Relaxed structures from a DFT study of Cu on Ga's site near the interface of amorphous Al2O3 on amorphous InGa3Zn2O8

They can include metastable forms and reference structures, such as a clean host or a free molecule. Learned potentials proposed many of the starting structures, and made any amorphous part.

A periodic cell (Al104CuGa59In20O316Zn40, charge +3, net moment 1 μB), relaxed in HSE06:
540
Lattice="11 11 0 -11 11 0 0 0 25.3497" pbc="T T T"
O -3.131 9.367 0.206
O 7.853 9.354 0.218
Ga -2.63 14.913 0.212
Ga -2.675 3.933 0.271
O 0.261 9.903 0.272
O 0.285 20.908 0.296
In 2.521 3.881 0.41
In 2.533 14.923 0.395
O 5.601 7.165 0.649
Zn 7.482 11.285 0.626
O -5.401 7.208 0.687
Zn -3.458 11.31 0.69
Zn -7.376 11.66 0.694
Zn 3.554 11.717 0.669
Ga -1.423 9.094 0.919
Ga -5.464 16.216 0.923
Ga 5.538 16.264 0.948
Ga -1.421 20.091 0.929
Ga 3.432 7.319 0.955
Ga 3.445 18.349 1.007
O -2.059 5.503 1.108
O 3.68 5.454 1.111
O -2.059 16.484 1.098
O 3.684 16.479 1.132
In -0.025 6.207 1.218
O 1.516 7.73 1.16
O -5.191 14.18 1.194
O 5.786 14.206 1.195
In -0.035 17.191 1.215
O 1.514 18.714 1.191
O -2.012 2.873 1.627
O -2.013 13.841 1.59
Zn -0.071 2.89 1.693
O 3.262 10.153 1.735
O -8.003 13.293 1.673
O 2.94 13.333 1.67
Zn -0.056 13.893 1.654
O 0.36 1.01 1.767
O -7.729 10.134 1.796
O 0.328 11.997 1.751
Zn -9.566 9.674 1.919
Zn 1.424 9.713 1.882
O 8.99 10.539 2.128
O -2.033 10.553 2.134
O -4.73 11.353 2.167
O 6.281 11.367 2.164
O 0.75 4.508 2.31
O -1.134 7.804 2.314
O -1.128 18.788 2.324
O 0.716 15.512 2.354
Ga -4.96 13.087 2.613
Ga 6.038 13.104 2.604
Zn -2.713 6.431 2.735
O 3.947 7.836 2.699
Zn -2.705 17.396 2.72
O -5.01 5.543 2.781
O -7.07 7.822 2.78
O -5.009 16.505 2.754
O 7.245 8.005 3.034
O -3.757 8.022 3.099
Ga -0.743 11.405 3.144
Ga 10.286 11.379 3.137
Zn -2.339 3.691 3.297
Ga 5.617 7.284 3.255
Zn -2.309 14.611 3.284
Ga -5.387 7.314 3.352
Ga 3.855 9.935 3.431
In 7.288 10.009 3.418
Ga -8.194 12.991 3.445
Ga -7.173 9.904 3.511
In -3.726 10.03 3.458
Ga 2.807 13.053 3.455
O 0.351 9.855 3.582
O 0.361 20.836 3.623
O 4.639 13.566 3.843
Zn -6.232 15.54 3.846
O 0.953 6.766 3.86
Ga -0.301 8.097 3.948
O -6.357 13.516 3.851
O 7.258 13.46 3.941
Zn 4.754 15.604 3.881
O 0.953 17.768 3.949
Ga 1.267 4.864 4.036
O -3.74 13.412 3.969
Ga -0.318 19.083 3.965
O 2.86 11.393 4.139
Ga 1.245 15.862 4.082
Zn 2.813 7.167 4.213
O -8.19 11.36 4.196
O -1.003 1.832 4.282
O -2.311 5.278 4.286
O -1.038 12.859 4.316
O -2.3 16.219 4.254
Zn 2.811 18.172 4.335
O -5.579 9.795 4.394
O 5.423 9.819 4.366
O 1.75 2.992 4.518
O 3.121 5.241 4.61
O 1.742 13.992 4.578
O 3.096 16.236 4.68
O -2.371 10.672 4.938
O 8.573 10.686 4.931
O 2.962 8.937 4.962
O 5.185 7.258 5.088
O -8.011 8.937 5.077
Zn 1.588 10.335 5.078
O -5.835 7.254 5.18
Zn -9.432 10.281 5.185
Ga 8.3 12.533 5.201
Ga -2.722 12.502 5.276
Ga -5.51 13.412 5.546
Ga 5.467 13.495 5.543
O -0.932 8.043 5.648
O -5.105 15.24 5.595
O 5.882 15.298 5.597
O -1.025 19.024 5.635
Zn -0.306 2.952 5.812
O 0.527 4.737 5.772
Zn -0.313 13.939 5.849
O 0.499 15.728 5.827
Ga 4.619 8.884 5.898
Ga -6.313 8.904 5.997
In -3.203 15.979 6.118
In -3.213 5.016 6.174
O -4.359 12.137 6.175
O 6.649 12.234 6.151
Zn 4.811 5.871 6.287
In 2.45 3.844 6.417
Zn 4.791 16.882 6.42
O -2.253 2.923 6.452
In 2.436 14.905 6.507
Zn -0.264 6.329 6.572
O -2.296 13.884 6.565
Zn -0.287 17.359 6.575
In -1.969 9.527 6.67
In 9.097 9.594 6.674
O 0.607 10.344 6.692
O -6.962 13.436 6.702
O 4.043 13.471 6.74
O 0.519 21.267 6.772
O -6.398 10.477 7.034
O 4.541 10.472 6.96
O -3.96 9.112 7.184
O 7.085 9.195 7.244
Ga 6.307 10.848 7.333
O 0.974 2.536 7.378
O 0.948 13.508 7.426
O -1.891 16.762 7.422
O -1.846 5.771 7.454
O 1.248 7.093 7.544
Ga -4.618 10.817 7.539
O 3.62 5.098 7.609
Zn 1.578 11.676 7.642
O -4.71 16.982 7.618
O 1.186 18.084 7.61
O -4.7 5.984 7.662
O 4.23 8.071 7.656
O 3.593 16.131 7.744
O -6.775 8.069 7.822
Ga 0.818 8.811 7.769
Zn -9.524 11.642 7.756
O 8.889 11.35 7.946
Ga 0.721 19.769 7.94
O -2.348 11.231 8.063
Ga -6.613 12.895 8.41
Ga 4.445 12.914 8.439
In 8.038 13.24 8.408
O -0.924 8.973 8.52
Zn 2.879 6.745 8.557
Ga 3.862 9.778 8.611
In -3.001 13.304 8.565
O -1.085 19.956 8.632
In 6.152 7.82 8.684
Ga -7.136 9.814 8.672
O 6.123 12.138 8.718
O -4.88 12.305 8.746
Zn 2.84 17.757 8.694
In -4.831 7.804 8.775
O 3.133 11.727 8.844
Ga -5.737 15.867 8.811
O -8.954 9.461 8.943
O 2.063 9.458 8.905
O -7.877 11.703 8.883
Ga 5.428 15.822 8.948
Ga 0.355 2.811 9.128
O -3.901 3.961 9.091
Zn -2.273 5.153 9.207
Ga 0.344 13.739 9.187
Zn -2.049 16.202 9.203
O -3.976 15.209 9.428
O 0.321 0.973 9.526
O -1.369 3.244 9.514
O -5.412 9.801 9.536
O -1.366 14.287 9.505
O 5.437 9.631 9.647
Ga 9.743 10.91 9.584
O -6.608 14.326 9.577
O 4.461 14.285 9.649
Ga -1.441 10.879 9.697
O 0.185 11.881 9.652
O 4.63 6.368 9.759
O 1.564 3.97 9.896
Ga -1.507 7.916 9.935
O 1.576 14.938 9.856
O -6.096 6.291 9.979
O -3.213 7.278 9.962
O -3.392 18.391 10.228
O -0.923 6.238 10.347
Zn 1.853 11.036 10.267
O -0.89 17.357 10.298
Ga -1.484 19.081 10.306
Zn -9.222 10.892 10.361
Zn 6.37 11.17 10.508
O 8.32 11.869 10.5
O -2.746 12.03 10.54
Zn -4.692 11.309 10.594
O 2.192 17.884 10.684
Ga 3.056 3.311 10.837
O 2.151 6.857 10.772
Ga 3.053 14.337 10.831
O -0.314 20.76 10.841
O -1.232 9.474 11.01
In 0.678 5.353 11.208
Zn -4.051 16.148 11.166
In 0.712 16.423 11.162
O -7.92 9.817 11.302
O 2.865 9.822 11.313
Ga 4.065 6.417 11.536
O -8.538 12.716 11.519
O 2.47 12.708 11.516
In -1.897 2.508 11.598
Zn -3.183 6.29 11.741
In -1.757 13.476 11.736
Ga 4.417 17.344 11.757
Cu 7.171 7.874 11.95
Ga 2.087 8.344 11.936
O 8.727 8.78 11.901
Ga 2.279 19.314 11.896
O 3.536 4.651 12.03
O -0.053 3.306 12.103
O -2.785 4.398 12.143
O 5.941 6.522 12.058
O 5.433 11.792 12.14
O -5.628 12.108 12.091
O 0.004 14.541 12.058
O 3.609 15.615 12.052
O -2.716 15.301 12.155
O -4.929 6.856 12.44
Zn 3.659 11.142 12.454
Zn -7.294 11.211 12.48
Ga -0.693 20.768 12.677
O -0.607 0.767 12.818
Ga 1.109 1.527 12.79
Ga 1.132 12.467 12.838
O 3.444 7.545 12.935
Ga -1.196 9.104 12.864
O -0.641 11.992 12.855
O -7.463 7.465 12.999
O -2.523 7.828 12.969
O 0.555 8.248 13.025
O 0.752 19.438 13.026
O 0.411 5.532 13.274
O 0.709 16.653 13.253
Ga 6.226 12.781 13.423
Ga -4.28 8.22 13.548
O -8.973 11.045 13.534
Ga -4.747 12.89 13.462
O 8.077 12.862 13.535
O 2.034 11.002 13.56
Zn 4.367 4.498 13.744
O 6.592 8.663 13.655
O -2.897 13.049 13.683
O 6.052 14.566 13.722
O -4.864 14.716 13.738
Al 0.015 3.922 13.825
Al -3.186 4.119 13.828
O 6.811 9.925 13.805
O -4.453 10.017 13.795
Al 0.203 15.061 13.806
Zn 4.166 15.12 13.784
Al -3.059 15.115 13.865
O 1.405 13.776 14.035
O 1.279 2.717 14.138
Al 0.602 6.939 14.249
Al 0.798 18.086 14.202
O 9.673 9.989 14.42
O -1.26 9.982 14.475
O -1.567 3.843 14.624
Ga -1.529 11.895 14.621
Ga 9.388 11.865 14.609
O -1.396 15.038 14.616
O 4.786 6.181 14.748
Al 3.586 7.453 14.738
O -3.487 5.607 14.8
Al -7.212 7.492 14.831
O -3.387 16.709 14.782
O 4.242 16.683 15.021
O 2.102 6.51 15.087
O -5.202 7.602 15.122
O 3.44 9.218 15.109
O -7.567 9.277 15.138
O 5.523 12.262 15.139
O -5.454 12.397 15.144
Al 2.094 10.433 15.202
Al -8.893 10.464 15.177
O -0.61 18.248 15.215
Al -4.527 10.832 15.329
O 2.134 17.796 15.268
O 3.507 3.736 15.394
O -0.657 7.208 15.411
Al 6.462 10.827 15.522
O 3.348 14.409 15.511
Al -5.1 5.792 15.656
Al -4.913 16.721 15.732
Al -2.266 6.485 15.831
Al 1.547 13.493 15.815
Al -2.107 17.471 15.777
Al -0.904 19.959 15.796
O -0.546 1.794 15.926
Al 1.223 2.335 15.886
O 0.673 4.161 15.931
Al 2.292 4.941 15.914
O -2.918 11.314 15.923
O -0.381 12.877 15.879
O 0.877 15.273 15.878
Al 2.573 16.124 15.86
Al -0.999 8.957 15.98
O 0.752 9.586 16.044
O 8.056 11.293 15.997
O -8.667 11.992 16.045
O -2.695 8.217 16.132
O 2.374 11.939 16.055
Al -6.18 13.764 16.147
O 0.725 20.668 16.058
Al 4.825 13.679 16.197
O -2.507 19.225 16.19
Al -1.225 3.499 16.438
O 5.825 9.47 16.394
Al -1.048 14.539 16.379
O -5.229 9.797 16.543
O 5.859 15.108 16.487
O -5.035 15.14 16.559
Al -4.371 8.22 16.768
Al 4.119 9.165 16.791
Al -6.882 9.326 16.798
O 3.963 7.466 16.914
O -1.992 5.11 16.952
O -6.852 7.611 17.047
Al 7.007 8.345 17.039
O -2.751 13.772 16.965
O 8.105 13.794 17.032
O -1.963 16.135 16.957
O -4.261 17.59 17.148
O -4.218 6.357 17.181
Al -3.651 4.365 17.411
Al -2.935 12.12 17.491
Al -3.513 15.231 17.461
O 2.533 5.206 17.61
O 2.98 10.135 17.584
O -8.067 10.216 17.612
Al 8.026 12.14 17.588
O -6.625 13.014 17.646
O 2.697 16.271 17.604
O 4.427 12.901 17.677
O 1.562 2.535 17.78
Al 1.223 9.574 17.784
O 1.664 13.553 17.763
Al 1.192 20.616 17.825
Al -8.236 12.037 17.923
Al 2.786 11.982 17.911
Al 2.877 6.862 18.144
O -0.713 9.089 18.103
O 1.466 7.9 18.247
O -0.549 14.464 18.199
Al 2.965 17.941 18.16
O 1.529 18.942 18.224
O -0.64 3.422 18.255
O 6.58 11.467 18.335
O -4.383 11.599 18.342
O -0.639 20.11 18.28
Al 1.196 4.271 18.432
Al 1.333 15.317 18.356
O -4.085 8.511 18.499
O -1.505 11.785 18.463
O 9.457 11.78 18.533
Al 0.05 12.783 18.513
Al -0.017 1.768 18.623
O 0.167 5.696 18.604
O -9.999 11.221 18.622
O 1.025 11.187 18.554
O 0.268 16.727 18.579
O 7.13 8.554 18.716
Al -1.486 5.04 18.982
Al -3.687 6.816 18.965
Al -0.185 7.404 18.978
Al -1.358 16.052 18.971
Al -3.602 17.76 19.049
Al -0.101 18.438 18.993
O -3.419 4.747 19.117
O -1.941 6.844 19.08
O -3.405 15.803 19.099
O -1.86 17.821 19.092
Al -5.769 12.544 19.189
Al 5.234 12.481 19.239
Al -1.428 10.234 19.337
Al 9.574 10.238 19.444
O 4.757 9.291 19.547
Al -4.545 10.017 19.454
O -6.233 9.344 19.602
O -7.495 11.94 19.644
O 3.555 6.715 19.743
Al 6.469 9.96 19.692
O 3.466 11.881 19.652
O 3.551 17.773 19.792
O 1.953 4.215 20.107
O -4.966 6.399 20.115
O 6.05 6.417 20.135
O -4.926 13.891 20.117
O 1.989 15.237 20.083
O -2.919 10.116 20.212
O 0.59 12.882 20.224
O 6.088 13.818 20.171
O 0.563 1.889 20.302
O 8.107 10.285 20.364
Al -9.902 11.14 20.521
Al 1.099 11.137 20.459
Al -6.022 7.821 20.609
Al 4.962 7.803 20.582
O -8.792 9.745 20.608
O 2.178 9.699 20.567
O -5.215 11.443 20.619
Al 6.219 15.635 20.552
Al -4.807 15.664 20.571
O -1.127 4.706 20.695
O 0.248 7.456 20.699
Al 3.859 10.418 20.663
Al -7.115 10.474 20.67
O 5.724 11.401 20.654
O -1.102 15.687 20.689
O 0.315 18.465 20.708
Al 3.023 5.463 20.84
O -0.442 10.298 20.754
O -0.427 21.315 20.849
Al 3.044 16.481 20.851
Al 1.403 14.013 21.243
Al 1.404 3.002 21.3
O 4.449 4.559 21.389
O 6.373 8.763 21.362
O 4.464 15.555 21.385
Al 1.797 8.137 21.532
O -4.645 8.654 21.468
Al -4.329 12.78 21.477
Al 0.133 5.796 21.571
Al 6.692 12.696 21.575
Al 0.168 16.806 21.578
Al 1.83 19.152 21.562
O 3.694 8.193 21.841
O 1.895 6.247 21.932
O -7.307 8.206 21.881
Al -3.276 9.583 21.869
O -2.654 13.337 21.95
O -3.733 4.876 22.046
Al 7.721 9.671 21.981
O 8.36 13.374 21.976
O -3.72 15.861 22.025
O 1.921 17.237 21.969
Al -2.062 4.218 22.129
Al -2.042 15.183 22.133
O 1.093 11.393 22.249
O -9.88 11.422 22.311
O -8.215 13.436 22.285
O 2.772 13.425 22.251
O 0.51 3.983 22.415
O 0.522 14.974 22.396
O -6.986 10.931 22.478
O 3.962 10.894 22.485
Al -0.281 10.173 22.576
O -1.804 9.033 22.693
Al -6.768 14.363 22.677
Al 4.22 14.355 22.66
Al -0.27 21.217 22.652
O -1.142 5.955 22.834
O -3.793 11.11 22.818
O 7.095 11.153 22.83
O -5.28 13.433 22.835
O -1.113 17.037 22.783
O -1.809 20.102 22.788
O 5.707 13.441 22.866
O 0.906 8.824 23.027
Al 2.551 11.806 23.038
Al -8.404 11.809 23.076
O 0.913 19.842 23.06
O 5.114 6.412 23.323
Al -4.362 5.777 23.437
O -5.929 6.399 23.398
Al -4.329 16.761 23.432
Al -1.674 7.457 23.545
Al -6.715 7.917 23.487
Al 4.287 7.905 23.455
Al -5.521 10.815 23.502
Al 5.427 10.821 23.516
Al -2.457 12.376 23.451
Al 8.751 12.725 23.588
Al -1.65 18.484 23.552
O -1.666 3.597 23.948
O -0.97 11.47 23.852
O 10.075 11.569 23.93
O -1.679 14.744 23.919
O -3.354 7.127 24.003
O -3.339 18.127 23.986
Al 0.103 3.979 24.087
O -5.511 9.145 24.087
O 5.492 9.127 24.059
Al 0.084 14.959 24.064
O -6.871 14.484 24.428
O 4.103 14.481 24.417
O 2.965 8.018 24.607
O -8.025 8.052 24.656
O -8.821 11.55 24.726
O 2.128 11.551 24.689
O -4.297 4.615 24.832
Al 1.127 8.4 24.772
Al -5.221 13.58 24.766
Al 5.75 13.585 24.771
O -4.302 15.582 24.81
Al 1.141 19.41 24.801
O -5.814 11.852 24.893
O 5.16 11.853 24.92
O -3.409 12.908 24.853
O 7.57 12.953 24.897
O 0.973 5.178 24.998
O -0.657 7.711 24.974
Al -4.345 8.204 25.043
Al 6.656 8.186 25.029
O 0.964 16.145 25.005
O -0.651 18.718 24.999
O 0.615 2.624 25.101
O 0.544 13.59 25.07
Al 0.424 11.756 25.224
Al 0.481 0.768 25.266
